monoclinic CsC6O3NH4 in #14; HSE06; calculated band gap: 3.83 eV